Simulation summary

| Crystal | Symmetry | Theory | Result |
|---|---|---|---|
| Ca2RuH6 | Fm-3m, No. 225 | PBE | volume 10.4 Å³ per atom |
| BeAlB2 | P3m1, No. 156 | r²SCAN | bulk modulus 130 GPa |